r2SCAN+rVV10 run on Cs2SnGeBr6 (R3), (0001) surface finished: surface energy σ = 0.3 J/m^2
DFT (r2SCAN) run on RbScHf3N5 (R3m, #160) finished: bulk elastic modulus = 170 GPa